polar dissociation of an isolated CF3CHF molecule to CF3CF⁺ and H⁻ by electron impact, parent molecule: 1,2,2,2-tetrafluoroethyl radical / ωB97M-V//ωB97X-D3(BJ) (remark: not checked against measurements) / thermodynamic threshold energy at 0 K 13.66 eV
gas-phase dissociation Rh(MeCp)(cod) → Rh(MeCp) + cod, cod: 1,5-cyclooctadiene / PBE0-D3(BJ)//ωB97X-D3(BJ) (remark: not checked against measurements) / bond dissociation energy D_0 3.68 eV
Si(100)-(2×1), with one F on each dimer atom, etch step (*Si)2(*SiF)Si• + PF5(g) → (*Si)2(*SiF)SiF + PF4(g) (the dangling bond taking F from PF5), 1.18 nm² cell / HSE06-D3(BJ)//r2SCAN+rVV10 (remark: not checked against measurements; the path was followed in a higher electronic state) / adsorption energy E_ads prior to reaction, with negative values for exothermic adsorption -0.30 eV
iPr-dad adsorbed on Si-terminated NiSi2(111), iPr-dad: 1,4-diisopropyl-1,4-diazabutadiene / r2SCAN+rVV10//rev-vdW-DF2 (remark: the same calculation in rev-vdW-DF2 missed its lab check) / adsorption energy E_ads (negative = bound) -2.99 eV / energy of formation from CH4(g), NH3(g) and H2(g) 6.41 eV
HfSi2 (Cmcm), off-center Hf on Si's site, the 4c Si site whose nearest neighbor is Si at 2.39 Å / r2SCAN + defect scattering theory (remark: not checked against measurements) / Tr(Δρ0)/(3c) (c → 0) 30.8 μΩ cm per at.% / dilute-limit defect resistivity per at.% for current along a 22.5 μΩ cm per at.% / dilute-limit defect resistivity per at.% for current along b 50.6 μΩ cm per at.% / c-axis residual resistivity per atomic percent in the dilute limit 19.2 μΩ cm per at.%
α-Al2O3, Si at the Al position paired with a missing Al atom, charge 0, spin 1, about C1 symmetry, nucleus: O with 3 Al at 1.77 to 1.85 Å, 3.11 Å from the atom with the most spin / r2SCAN on HSE06 geometries / spin density integrated over the atom's Voronoi cell 0.126 electrons
amorphous Si3N4, surface groups: 4.3 NH2/nm² + 4.3 NH/nm², reaction [C5H7O2]* + Mo(CO)6 → [C5H7O2]Mo(CO)5* + CO at a full inhibitor layer of acetylacetone (enol) (bound by Hacac + NH2* → C5H7O2* + NH3; 3.4 per nm²), 1.16 nm² cell, gas at 10 Pa / transition-state theory on rev-vdW-DF2//r2SCAN+rVV10 (remark: not checked against measurements; its edge-sharing tetrahedra may be unusually reactive; one patch of a glass that a learned potential made; the slab has a lower form; with estimated vibrations) / log₁₀ of the net reaction rate per surface site (s⁻¹) at 150 °C, side reactions ignored -9.1 / log₁₀ of the net reaction rate per surface site (s⁻¹) at 250 °C, side reactions ignored -7.2 / log₁₀ of the net reaction rate per surface site (s⁻¹) at 350 °C, side reactions ignored -5.9
InGaZnO4 in the amorphous phase, H atom (neighbours Ga at 1.61 Å (which has 3 O), Zn at 1.77 Å (3 O); nearest O at 2.62 and 2.76 Å) at an O vacancy holding one H (charge +1; as H on metal; the missing O was bonded to 2 Ga and 1 Zn; nearest metals Ga at 1.8 Å, Zn at 2.0 Å, Ga at 2.8 Å, In at 2.9 Å and In at 3.4 Å) / DFT-r2SCAN (remark: such values missed their lab check, which had only other elements; a learned potential made the glass; includes a lasting rearrangement of the glass) / ²H quadrupolar coupling constant (C_Q) 0.073 MHz / asymmetry parameter η of the electric field gradient tensor 0.34